r²SCAN+rVV10 run on C18H34N4NiO14 (space group P-1, no. 2) finished: calculated bandgap energy = 3.0 eV
GW (G₀W₀@r²SCAN) run on pre-perovskite lead(II) titanate finished: calculated bandgap energy = 4.1 eV
HSE06 run on BaPb3S4 (space group Cmmm, no. 65) finished: calculated bandgap energy = 1.4 eV
r²SCAN run on DyZn5 (space group P6/mmm, no. 191) (remark: 4f levels left out) finished: calculated bandgap energy = 0.0 eV
HSE06 run on Na3RhPu3S8 (space group R-3m, no. 166) finished: calculated bandgap energy = 0.0 eV
HSE06 run on Cs2AsH (space group Cmcm, no. 63) finished: calculated bandgap energy = 1.6 eV
r²SCAN run on Co5Ni2Ga (space group Amm2, no. 38) finished: calculated bandgap energy = 0.0 eV
HSE06 run on SrGeSeO6 (space group P312) finished: calculated bandgap energy = 4.8 eV
HSE06 run on Rb2Li2SiO4 (space group P-1, no. 2) finished: calculated bandgap energy = 5.7 eV
HSE06 run on BiTiNbO6 (space group P1, no. 1) finished: calculated bandgap energy = 3.7 eV
r²SCAN run on ZnMo2O7 (space group P21, no. 4) finished: calculated bandgap energy = 3.7 eV
r²SCAN+U run on CaTi4O8 (space group C2/m, no. 12) finished: calculated bandgap energy = 0.6 eV
r²SCAN+rVV10 run on Rb3PuBr6 (space group P21/c, no. 14) finished: calculated bandgap energy = 1.1 eV
HSE06 run on VICl (space group C2/m, no. 12) finished: calculated bandgap energy = 3.7 eV
HSE06 run on SrSnS3 (space group R-3) finished: calculated bandgap energy = 2.6 eV
HSE06 run on SrB2S3O13 (space group Pnma) finished: calculated bandgap energy = 8.6 eV
HSE06 run on MnO(PO4) (space group C2/c, no. 15) finished: calculated bandgap energy = 2.2 eV
r²SCAN run on Sr3Au6Sn5 (space group Pmmn, no. 59) finished: calculated bandgap energy = 0.0 eV
HSE06 run on SbSF (space group Pnma, no. 62) finished: calculated bandgap energy = 2.1 eV
HSE06 run on Sr3AgF7 (space group Cmcm, no. 63) finished: calculated bandgap energy = 4.3 eV
r²SCAN+U run on Na5Cu3HAs4O16 (space group P-1, no. 2) finished: calculated bandgap energy = 2.2 eV
HSE06 run on Fr2TlCuF6 (space group Fm-3m) finished: calculated bandgap energy = 2.0 eV
r²SCAN run on La2Pt5Al3 (space group Ibam, no. 72) finished: calculated bandgap energy = 0.0 eV
r²SCAN run on Co2IrGa (space group F-43m, no. 216) finished: calculated bandgap energy = 0.0 eV